Computed values

At the PBEsol level, an (010)-oriented 180° domain boundary in polar orthorhombic HfO2, space group Pca2_1 (with the tetragonal pattern reversed and the polar layers in register, which is locally Pbca, at -2% biaxial strain across the polar axis) (remark: not checked against measurements) shows a DW energy of -68.4 mJ/m², a barrier for rigid one-step wall motion, O staying in its cation tetrahedron of 470.0 mJ/m² and a polarisation jump ΔP across the wall, oxygen not leaving its cation tetrahedron of 120.9 μC/cm2.